crystal	space group	system	functional	result
Pt5Te4	P21/c	-	G₀W₀@r²SCAN	excited-electron lifetime at 2 eV from one-shot GW 7.5 fs; electron IMFP at 2 eV (G0W0) 2.7 nm; electron IMFP at 5 eV (G0W0) 1.1 nm; G0W0 quasiparticle lifetime of holes 2 eV below the Fermi level 8.8 fs; hot-hole inelastic mean free path λh at 2 eV from one-shot GW 1.4 nm
SrAl3 intermetallic	Cmcm	-	r2SCAN meta-GGA	magnetic moment per atom 0.00 Bohr magnetons per atom
Bi2FO3	Amm2	-	G₀W₀@r²SCAN	quasiparticle band narrowing at the Fermi energy (G₀W₀ on top of r²SCAN) -8 %; width of the occupied bands in r²SCAN-based single-shot GW 6.97 eV; G0W0 quasiparticle weight at the Fermi level (r2SCAN starting point) 0.58
BaAc2O4	I-42d	-	r2SCAN meta-GGA	magnetic moment per atom 0.00 Bohr magnetons per atom
InSe3Si	P-31m	-	r²SCAN+rVV10	crystal density 5.05 g/cc; decomposition energy ΔEd (compound minus competing phases) -52 meV atom⁻¹; cohesive energy of the solid 3.73 eV atom⁻¹
AgAlBaCdTe4	P3_1	temperature: 300	Boltzmann equation in PET-MAD, on a structure that the potential relaxed and DFT didn't	average phonon linewidth-to-frequency ratio at room temperature from the Boltzmann transport equation with a machine-learned interatomic potential 8.40 %
barium germanide Ba3Ge	Cmcm	-	r²SCAN+rVV10	modulus of rigidity (G) 10 GPa; elastic modulus 24 GPa
As4S3	R3m	-	r²SCAN+rVV10	lattice energy 105.7 kJ/mol
mercury zinc antimonide HgZn3Sb8	P2_1	-	r²SCAN+rVV10	crystal density 5.99 g/cc; decomposition energy ΔEd (compound minus competing phases) 36 meV atom⁻¹; cohesive energy of the solid 2.35 eV atom⁻¹
behierite (tantalum borate)	-	-	r²SCANh	calculated bandgap 4.98 eV
F17H8Li8Mg6Rb5	Amm2	-	r²SCAN+rVV10	magnetic moment per atom 0.00 Bohr magnetons per atom
lithium scandium germanide LiScGe	F-43m	temperature: 300	Boltzmann equation in PET-MAD, on a structure that the potential relaxed and DFT didn't	isotropic average of the lattice thermal conductivity κl at room temperature from MLP-based BTE calculations 17.99 W/m-K; largest eigenvalue of the κl tensor at room temperature (MLIP + BTE) 17.99 W/m-K; min. principal κL (300 K, BTE, MLIP) 17.99 W/m-K; MLIP-based Boltzmann-transport lattice thermal conductivity anisotropy (highest/lowest direction) at room temperature 1.00; isotropic average of κl at room temperature in the absence of isotopic disorder (MLFF-based Boltzmann transport calculation) 18.63 W/m-K; average phonon linewidth-to-frequency ratio at room temperature from the Boltzmann transport equation with a machine-learned interatomic potential 0.74 %